ωB97M-V/SMD//B3LYP-D4 gives the second transition state in the aqueous oxidation of the Ga-As bond of Ga(OH)2(H2O)-AsH2 (a cluster model of GaAs) by H2O2 (1 further explicit water, etchant at 1 mol/L, multistep oxidation; at this point: 3 H transfers) a Wiberg index of the scissile Ga–As bond to the leaving group of 0.78, an IAO net charge q(Ga) of the central atom of 1.13 e and a partial charge on the leaving arsenic from intrinsic atomic orbital analysis of 0.09 e.
ωB97M-V/SMD//B3LYP-D4 gives TS3 (Ga(OH)2(H2O)-AsH2 + HF, Ga–As cleavage path, GaAs cluster model, aq.) (1 further explicit water, etchant at 1 mol/L, a path on which the metal first binds the new group; at this point: Ga-As breaks) a Wiberg index of the scissile Ga–As bond to the leaving group of 0.08, an IAO net charge q(Ga) of the central atom of 1.40 e and a partial charge on the leaving arsenic from intrinsic atomic orbital analysis of 0.13 e.